Relaxed structures from a DFT study of these cases:
- Mo(CO)6 adsorbed on hydroxylated hexagonal La2O3(0001), with 10.0 OH per nm²
- the reaction Mo(CO)6 → MoC6O6* (in which the surface's O-H bond parts) on hydroxylated hexagonal La2O3(0001), with 10.0 OH per nm²
- the reaction Mo(CO)6 → Mo(CO)5* + CO on hydroxylated hexagonal La2O3(0001), with 10.0 OH per nm²

They can include metastable forms and reference structures, such as a clean host or a free molecule. Learned potentials proposed many of the starting structures, and made any amorphous part.

A slab (C6H12La36MoO66), relaxed in r2SCAN+rVV10 with the first 45 atoms held:
121
Lattice="11.7859 0 0 -5.893 10.2069 0 0 0 32.5" pbc="T T F"
O 1.963 1.134 6
O 5.891 1.134 6
O 9.82 1.134 6
O -0.001 4.536 6
O 3.927 4.536 6
O 7.856 4.536 6
O -1.966 7.938 6
O 1.963 7.938 6
O 5.891 7.938 6
La -0.001 2.267 6.603
La 3.928 2.267 6.603
La 7.856 2.267 6.603
La -1.965 5.67 6.603
La 1.963 5.67 6.603
La 5.892 5.67 6.603
La -3.93 9.072 6.603
La -0.001 9.072 6.603
La 3.928 9.072 6.603
O 3.926 0 8.106
O 7.855 0 8.106
O 11.784 0 8.106
O 1.962 3.402 8.106
O 5.891 3.402 8.106
O 9.82 3.402 8.106
O -0.002 6.805 8.106
O 3.926 6.805 8.106
O 7.855 6.805 8.106
La 1.96 1.131 9.585
La 5.888 1.131 9.585
La 9.817 1.131 9.585
La -0.005 4.533 9.585
La 3.924 4.533 9.585
La 7.853 4.533 9.585
La -1.969 7.936 9.585
La 1.96 7.936 9.585
La 5.888 7.936 9.585
O -0.004 2.265 10.241
O 3.924 2.265 10.241
O 7.853 2.265 10.241
O -1.968 5.668 10.241
O 1.96 5.668 10.241
O 5.889 5.668 10.241
O -3.933 9.07 10.241
O -0.004 9.07 10.241
O 3.924 9.07 10.241
O 5.876 1.049 12.009
O 1.887 1.159 12.044
O 9.891 1.182 12.048
O 5.881 7.941 11.964
O 3.97 4.573 12.105
O 7.772 4.569 12.082
O -1.899 7.868 12.113
O 1.95 7.909 12.141
O 0.003 4.558 12.248
La 3.903 2.219 12.674
La 7.845 2.217 12.688
La -2.066 5.625 12.746
La 5.885 5.787 12.741
La -3.945 9.058 12.724
La -0.001 9.076 12.669
La 3.99 9.117 12.747
La -0.006 2.259 12.795
La 2.043 5.64 12.762
O 5.821 2.766 14.224
O 2.464 3.173 14.324
O 9.172 3.258 14.334
O -4.021 7.098 14.272
O 4.053 7.355 14.339
O -5.646 9.882 14.268
O 3.668 0.086 14.362
O 8.133 0.261 14.415
H 5.863 3.649 14.676
O 0.073 8.659 15.013
O 1.767 5.807 15.15
O -1.62 5.852 15.111
O 5.827 5.191 15.222
O -0.125 2.366 15.371
La 1.863 1.191 15.601
La 5.862 0.775 15.77
La 8.06 4.748 15.781
La 5.928 7.798 15.781
La 9.575 1.452 15.899
La 3.678 4.515 15.918
La -2.002 7.997 15.885
La 2.14 7.991 15.884
La 0.024 4.622 16.178
O 3.996 2.161 16.739
O 7.322 2.562 16.707
O -4.068 9.308 16.847
O 4.432 9.494 16.778
O 3.957 6.641 17.187
O 7.95 6.561 17.304
O 0.031 6.962 17.311
O -1.915 3.607 17.402
O 1.779 9.998 17.386
H 4.017 1.738 17.607
O 1.892 3.978 17.57
H 3.877 9.39 17.559
O -1.278 9.749 17.551
H 7.432 2.426 17.653
H -3.581 9.384 17.677
H -0.636 9.168 17.98
H 3.867 6.636 18.144
H -3.864 6.919 18.194
H 1.345 10.044 18.242
O 0.531 1.343 18.326
H 9.529 3.817 18.274
H 0.116 6.898 18.267
H 2.126 3.492 18.361
C -0.152 1.081 19.202
O 7.969 2.232 19.834
O 3.399 8.159 19.899
C 8.908 1.692 20.204
C 3.866 9.148 20.226
Mo 10.555 0.706 20.915
C -5.499 9.867 21.62
C -0.476 2.465 21.66
O -4.602 9.268 21.994
O -0.059 3.441 22.078
C 9.599 0.411 22.706
O 9.083 0.26 23.713

A slab (H12La36O60), relaxed in r2SCAN+rVV10 with the first 45 atoms held:
108
Lattice="11.7859 0 0 -5.893 10.2069 0 0 0 32.5" pbc="T T F"
O 1.963 1.134 6
O 5.891 1.134 6
O 9.82 1.134 6
O -0.001 4.536 6
O 3.927 4.536 6
O 7.856 4.536 6
O -1.966 7.938 6
O 1.963 7.938 6
O 5.891 7.938 6
La -0.001 2.267 6.603
La 3.928 2.267 6.603
La 7.856 2.267 6.603
La -1.965 5.67 6.603
La 1.963 5.67 6.603
La 5.892 5.67 6.603
La -3.93 9.072 6.603
La -0.001 9.072 6.603
La 3.928 9.072 6.603
O 3.926 0 8.106
O 7.855 0 8.106
O 11.784 0 8.106
O 1.962 3.402 8.106
O 5.891 3.402 8.106
O 9.82 3.402 8.106
O -0.002 6.805 8.106
O 3.926 6.805 8.106
O 7.855 6.805 8.106
La 1.96 1.131 9.585
La 5.888 1.131 9.585
La 9.817 1.131 9.585
La -0.005 4.533 9.585
La 3.924 4.533 9.585
La 7.853 4.533 9.585
La -1.969 7.936 9.585
La 1.96 7.936 9.585
La 5.888 7.936 9.585
O -0.004 2.265 10.241
O 3.924 2.265 10.241
O 7.853 2.265 10.241
O -1.968 5.668 10.241
O 1.96 5.668 10.241
O 5.889 5.668 10.241
O -3.933 9.07 10.241
O -0.004 9.07 10.241
O 3.924 9.07 10.241
O 5.88 1.046 12.012
O 1.894 1.163 12.043
O 9.886 1.177 12.046
O 5.88 7.935 11.962
O 3.971 4.574 12.1
O 7.774 4.571 12.078
O -1.908 7.877 12.117
O 1.946 7.905 12.134
O 0.005 4.565 12.273
La 3.909 2.219 12.672
La 7.848 2.222 12.686
La -2.07 5.633 12.747
La 5.887 5.784 12.739
La -3.958 9.072 12.735
La 0.001 9.071 12.667
La 3.989 9.11 12.75
La -0.007 2.25 12.789
La 2.051 5.644 12.77
O 5.837 2.775 14.212
O 2.497 3.193 14.33
O 9.17 3.265 14.342
O -4.035 7.116 14.274
O 4.033 7.335 14.345
O 6.086 9.857 14.253
O 3.662 0.107 14.393
O 8.126 0.262 14.413
H 5.865 3.653 14.674
O 0.068 8.637 15.008
O -1.649 5.862 15.112
O 5.82 5.19 15.23
O 1.771 5.796 15.177
O -0.122 2.348 15.305
La 5.877 0.771 15.747
La 1.904 1.272 15.666
La 8.055 4.74 15.801
La 5.925 7.821 15.762
La 9.593 1.431 15.879
La 3.686 4.526 15.922
La -2.021 8.017 15.884
La 2.128 7.987 15.912
La -0.001 4.605 16.127
O 4.118 2.208 16.743
O 7.351 2.541 16.71
O 4.369 9.448 16.761
O -4.128 9.376 16.859
O 3.897 6.601 17.263
O 7.931 6.611 17.282
O 0.031 6.912 17.316
O 1.77 3.529 17.394
O -1.92 3.615 17.37
O 1.714 9.987 17.389
O -1.313 9.753 17.534
H 4.09 1.75 17.593
H 7.466 2.361 17.648
H 3.936 9.365 17.618
H -3.668 9.365 17.707
H -0.628 9.24 17.98
H 3.94 6.672 18.22
H -3.879 6.891 18.2
H 2.088 3.281 18.264
H 9.647 3.683 18.303
H 0.039 6.924 18.277
H 1.367 10.049 18.283

A slab (H12La36O60), relaxed in r2SCAN+rVV10 with the first 45 atoms held:
108
Lattice="11.7859 0 0 -5.893 10.2069 0 0 0 32.5" pbc="T T F"
O 1.963 1.134 6
O 5.892 1.134 6
O 9.82 1.134 6
O -0.001 4.536 6
O 3.927 4.536 6
O 7.856 4.536 6
O -1.966 7.938 6
O 1.963 7.938 6
O 5.892 7.938 6
La -0.001 2.267 6.603
La 3.928 2.267 6.603
La 7.856 2.267 6.603
La -1.965 5.67 6.603
La 1.963 5.67 6.603
La 5.892 5.67 6.603
La -3.93 9.072 6.603
La -0.001 9.072 6.603
La 3.928 9.072 6.603
O 3.926 0 8.106
O 7.855 0 8.106
O 11.784 0 8.106
O 1.962 3.402 8.106
O 5.891 3.402 8.106
O 9.82 3.402 8.106
O -0.002 6.805 8.106
O 3.926 6.805 8.106
O 7.855 6.805 8.106
La 1.96 1.131 9.585
La 5.888 1.131 9.585
La 9.817 1.131 9.585
La -0.005 4.533 9.585
La 3.924 4.533 9.585
La 7.853 4.533 9.585
La -1.969 7.936 9.585
La 1.96 7.936 9.585
La 5.888 7.936 9.585
O -0.004 2.265 10.241
O 3.924 2.265 10.241
O 7.853 2.265 10.241
O -1.968 5.668 10.241
O 1.96 5.668 10.241
O 5.889 5.668 10.241
O -3.933 9.07 10.241
O -0.004 9.07 10.241
O 3.924 9.07 10.241
O 5.906 7.921 11.95
O 5.898 1.035 12.034
O 1.88 1.184 12.044
O 9.877 1.157 12.024
O 3.981 4.582 12.067
O 7.784 4.568 12.078
O -1.924 7.899 12.13
O 1.919 7.889 12.168
O -0.004 4.572 12.255
La 3.911 2.226 12.668
La 7.872 2.234 12.655
La 2.044 5.621 12.746
La 5.883 5.772 12.729
La -0.016 9.064 12.699
La 4.007 9.093 12.715
La -0.028 2.261 12.792
La -2.07 5.631 12.777
La -3.972 9.105 12.756
O 5.876 2.869 14.126
O 9.353 3.258 14.213
O 5.892 9.832 14.229
O 2.541 3.287 14.317
O 4.056 7.177 14.286
O -4.043 7.291 14.339
O 8.173 0.069 14.387
O 3.655 0.264 14.382
H 5.861 3.73 14.628
O -1.754 5.836 15.133
O 0.002 8.649 15.115
O 1.647 5.897 15.172
O 0.04 2.341 15.303
O 5.897 5.198 15.25
La 5.957 0.901 15.695
La 5.947 7.808 15.749
La 2.199 8.061 15.703
La 2.067 1.388 15.754
La 9.741 1.37 15.758
La 3.682 4.702 15.842
La 8.046 4.474 15.877
La -2.047 7.958 16.019
La -0.057 4.585 16.103
O 7.653 2.199 16.483
O 4.28 2.409 16.684
O 4.139 9.422 16.849
O -4.118 9.419 16.886
O 3.897 6.647 17.244
O 7.848 6.56 17.258
O -1.825 3.513 17.375
O 1.87 3.594 17.351
O -0.972 9.812 17.529
H 4.233 2.378 17.644
O -0.545 6.553 17.639
H 3.95 9.122 17.743
H -4.121 9.169 17.815
H 9.455 3.192 18.127
H 0.616 7.558 18.051
O 1.236 8.361 18.096
H 0.531 9.056 18.067
H 7.788 6.525 18.216
H 3.64 6.834 18.151
H 1.929 3.602 18.309
H -1.443 10.191 18.275
H -0.998 6.243 18.429

A slab (C6H12La36MoO66), relaxed in r2SCAN+rVV10 with the first 45 atoms held:
121
Lattice="11.7859 0 0 -5.893 10.2069 0 0 0 32.5" pbc="T T F"
O 1.963 1.134 6
O 5.892 1.134 6
O 9.82 1.134 6
O -0.001 4.536 6
O 3.927 4.536 6
O 7.856 4.536 6
O -1.966 7.938 6
O 1.963 7.938 6
O 5.892 7.938 6
La -0.001 2.267 6.603
La 3.928 2.267 6.603
La 7.856 2.267 6.603
La -1.965 5.67 6.603
La 1.963 5.67 6.603
La 5.892 5.67 6.603
La -3.93 9.072 6.603
La -0.001 9.072 6.603
La 3.928 9.072 6.603
O 3.926 0 8.106
O 7.855 0 8.106
O 11.784 0 8.106
O 1.962 3.402 8.106
O 5.891 3.402 8.106
O 9.82 3.402 8.106
O -0.002 6.805 8.106
O 3.926 6.805 8.106
O 7.855 6.805 8.106
La 1.96 1.131 9.585
La 5.888 1.131 9.585
La 9.817 1.131 9.585
La -0.005 4.533 9.585
La 3.924 4.533 9.585
La 7.853 4.533 9.585
La -1.969 7.936 9.585
La 1.96 7.936 9.585
La 5.888 7.936 9.585
O -0.004 2.265 10.241
O 3.924 2.265 10.241
O 7.853 2.265 10.241
O -1.968 5.668 10.241
O 1.96 5.668 10.241
O 5.889 5.668 10.241
O -3.933 9.07 10.241
O -0.004 9.07 10.241
O 3.924 9.07 10.241
O 5.886 1.055 12.016
O 1.889 1.16 12.015
O 5.888 7.937 11.964
O 9.875 1.171 12.082
O 3.979 4.572 12.119
O 7.793 4.572 12.08
O -1.91 7.868 12.112
O 1.943 7.924 12.112
O -0.009 4.557 12.26
La 3.899 2.201 12.68
La 7.84 2.224 12.711
La 2.042 5.673 12.729
La 5.884 5.784 12.729
La -3.954 9.084 12.733
La -0.007 9.076 12.652
La 0.016 2.234 12.791
La -2.062 5.628 12.766
La 3.99 9.089 12.762
O 4.071 7.138 14.232
O 6.012 9.881 14.22
O 3.646 0.161 14.313
O 5.81 2.771 14.291
O 2.515 3.141 14.345
O 9.06 3.249 14.441
O -3.951 7.256 14.374
O 8.041 0.274 14.456
H 5.943 3.674 14.691
O -0.03 8.654 14.993
O -1.645 5.803 15.141
O 1.701 5.832 15.1
O 5.963 5.189 15.226
O -0.08 2.361 15.3
La 5.867 0.733 15.707
La 1.916 1.188 15.72
La 3.72 4.665 15.703
La 5.872 7.802 15.758
La 9.69 1.407 15.874
La -2.047 7.969 15.891
La 8.121 4.724 15.962
La 2 7.975 16.015
La 0.07 4.586 16.165
O 4.031 9.31 16.646
O -4.81 9.565 17.04
O 3.914 0.057 17.088
O 7.374 2.481 17.177
O 4.882 2.908 17.195
O 2.087 3.327 17.209
O 3.82 6.553 17.198
O -1.839 3.699 17.324
O -3.85 6.817 17.261
O -0.022 6.853 17.278
H 5.867 2.881 17.413
O 1.037 9.692 17.438
H 4.163 9.343 17.601
H -4.309 9.342 17.829
H 4.39 2.513 17.923
H 4.109 0.076 18.032
H 1.659 10.105 18.048
H 4.042 6.476 18.13
H 2.152 3.299 18.169
H -1.937 3.422 18.238
H 7.798 6.779 18.212
H 0.012 7.194 18.178
O 8.874 1.352 18.322
C 7.891 2.138 18.378
O 5.845 5.583 19.25
C 6.317 4.592 19.624
O 4.351 1.456 19.841
C 5.375 1.957 20.061
Mo 7.122 2.905 20.359
C 8.925 3.871 20.523
O -1.853 4.417 20.58
C 7.938 1.164 21.127
O 8.38 0.195 21.535
C 6.559 3.492 22.215
O 6.235 3.826 23.264
